- gaseous PClBr2, name: dibromochlorophosphine: ωB97M-V//ωB97X-D3(BJ) Br 4p weight in the hole orbital created by vertical ionization 46 %, P 3p weight in the hole orbital created by vertical ionization 25 %, P 3s weight in the hole orbital created by vertical ionization 15 %, Cl 3p weight in the hole orbital created by vertical ionization 13 %, hole-orbital RMS radius (vertical ionisation) 2.1 angstrom